At the optB88-vdW//rev-vdW-DF2 level, the reaction AlCpCl* → AlCl* + (Cp)* on Al-terminated D023-ZrAl3(110) (remark: the same calculation in rev-vdW-DF2 missed its lab check) shows an activation energy (Ea) relative to the adsorbed reactant state of 0.34 eV. According to TASK, vacant Ga site near the interface of pseudomorphic Al0.25Ga0.75N on GaN(0001) (GaN (0001) Ga-face against Al0.25Ga0.75N, interface 1, 1.0 Å into GaN, site bonded to 4 N) (remark: one site in one model; one charge is only metastable; the defect moves or rebonds away from this site; a broken-symmetry spin state; the same calculation in HSE06 missed its lab check) has a thermodynamic charge-state transition energy (+2/+1) from the valence band top of GaN of -0.42 eV.